Simulation summary

BEEF-vdW predicts that a (110) slab of Ru2RhPt intermetallic (space group #99) (thickness t = 7.6 Å) has a work function of 5.30 eV.
r2SCAN gives Cu8SiGe3 (space group #107) a formation energy of 0.07 eV/atom.
PBEsol+DMFT gives a Zn atom occupying a Mn lattice site (Zn_Mn) (site 1 of 2) in ruthenium manganese sulfide (RuMn3S6) (space group #148) (1 of 9 replaced) (remark: not the ground state) a largest lasting moment of a d shell in the paramagnet of 3.792 μB and a largest instantaneous moment of a d shell of 3.943 μB.
PBEsol gives Pd8SbP2 (space group #12) a lowest optical phonon at the zone centre (negative if imaginary) of 49.51 cm⁻¹.
r²SCAN+rVV10 predicts that Ge substituting for P (next to 2 Al and 2 B) in GaAl3B2P6 (space group C2) (1 in 18) has a net spin moment of the cell of 0.986 μB and a largest spin moment on one atom of 0.145 μB.
PBEsol predicts that BeHg4STe4 (space group #8) has a volume of 30.0 Å³/atom.
PBEsol predicts that BaRhIrSn2 intermetallic (space group #129) has a lowest optical phonon at the zone centre (negative if imaginary) of 48.40 cm⁻¹.
EAM (force field) predicts that Co2PdNi intermetallic (space group #187) has a bulk modulus of 173 GPa.
MS1 predicts that a Zr atom occupying a Sc lattice site (Zr_Sc) (8-fold site) in scandium silicide (Sc5Si3) (space group #193) (1 of 30 replaced) has a density of states within about 0.4 eV of the Fermi level of 0.588 states/eV per atom.
LDA+SOC gives a two-dimensional (2D) nanosheet of SbSe2 (space group #12) (4 ML) an ionization energy of 4.96 eV.
r²SCAN+rVV10 predicts that a Fe atom occupying a vanadium lattice site (Fe_V) in titanium vanadium silicide (TiV2Si6) (space group #21) (1 of 8 replaced) has a density of states within about 0.4 eV of the Fermi level of 0.376 states/eV per atom.
r2SCAN predicts that Y6Al2N (space group Fm-3m) has a lattice constant a of 9.604 Å, a density of 4.510 g/cm³, a mean distance to the nearest neighbour of 2.583 Å and a shortest distance between two atoms of 2.350 Å.
PBEsol predicts that a neutral Sn-on-In antisite (site 2 of 4) in In9Sn2Bi (space group P4/mmm) (24-atom cell) has a density of states within about 0.4 eV of the Fermi level of 0.500 states/eV per atom.
rSCAN predicts that a neutral vacant K site (Va_K) (site 2 of 2) in SnK2TeO6 (space group #146) (supercell of 40 atoms) has a net spin moment of the cell of 1 μB and a largest spin moment on one atom of 0.062 μB.
HSE06 predicts that a neutral vacant N site (Va_N) in Zr3NO (space group #148) (supercell of 30 atoms) has a density of states within about 0.4 eV of the Fermi level of 0.339 states/eV per atom.
PET-MAD-S 1.6 (machine-learned potential) predicts that rubidium tantalum chloride (Rb2TaCl6) (space group #225) (remark: without LO-TO splitting) has a highest zone-center phonon frequency of 344 cm-1.
PBEsol predicts that a neutral vacant Se site (Va_Se) in copper(II) selenate (space group #15) (36-atom simulation cell, with respect to the elemental phases) (remark: doubtful) has a formation energy of 3.55 eV.
LDA predicts that a B atom occupying a Ge lattice site (B_Ge) in germania (space group #46) (1 of 12 replaced) has a calculated gap between filled and empty levels of 0.606 eV.
PBEsol gives a Sr atom occupying an Y lattice site (Sr_Y) in YScGa intermetallic (space group #129) (1 of 8 replaced) a lattice constant a of 4.318 Å, a lattice constant c of 7.628 Å, a mean distance from the doped site to its 13 nearest neighbours of 3.502 Å and a change in volume per atom of 2.040 %.
r²SCAN+D3(BJ) predicts that a neutral Ti interstitial in TiPt4Se5Te5 (space group P3m1) (45-atom cell) has a largest shift of a host atom of 2.625 Å.
HSE06 gives In3Sn (space group P4/mmm) (remark: doubtful) a density of states within about 0.4 eV of the Fermi level of 0.425 states/eV per atom.
HSE06 predicts that Bi substituting for Ti in SnB2TiO6 (space group R-3) (1 in 4) (remark: doubtful: the cells may differ in a second way, such as a distortion that only some of them made, so their differences needn't come from the stated change) has a substitution energy of 6.63 eV.
OFR2 predicts that Co10CuNi (space group Cm) has a density of states within about 0.4 eV of the Fermi level of 0.911 states/eV per atom, a spin polarisation near the Fermi level of -64.55 % and a largest spin moment on one atom of 1.710 μB.
PBEsol+DMFT predicts that the (110) surface of CoNi2Cu (space group P4/mmm) (5.2 Å film) has a largest lasting moment of a d shell in the paramagnet of 1.661 μB and a largest instantaneous moment of a d shell of 1.880 μB.